* quartz (silica) (space group #154), substitutional chromium impurity at the silicon site (Cr_{Si}), charge -2, spin 2, about C2 symmetry, nucleus: O with 1 Si at 1.55 Å and 1 Cr at 1.97 Å, 1.97 Å from the atom with the most spin, mean of 2 alike: hybrid DFT (HSE06) isotropic hyperfine parameter a for ¹⁷O -0.90 MHz, ¹⁷O anisotropic hfi parameter (A∥ − a)/2 -0.87 MHz, ¹⁷O quadrupole coupling constant -2.41 MHz, η_EFG 0.57, local spin population from Voronoi analysis 0.063 electrons, Np↑ − Np↓ in the atom's PAW sphere 0.016 electrons
* monoclinic hafnia (space group #14), substitutional lanthanum impurity at the hafnium site (La_{Hf}), charge 0, spin 1/2, about C1 symmetry, nucleus: O with 1 O at 2.10 Å and 4 Hf at 2.19 to 2.46 Å, 2.1 Å from the atom with the most spin: hybrid DFT (HSE06) isotropic hyperfine parameter a for ¹⁷O -75.2 MHz, ¹⁷O anisotropic hfi parameter (A∥ − a)/2 -73.5 MHz, ¹⁷O quadrupole coupling constant -7.12 MHz, η_EFG 0.06, local spin population from Voronoi analysis 0.451 electrons, integrated s spin density inside the atomic PAW sphere 0.012 electrons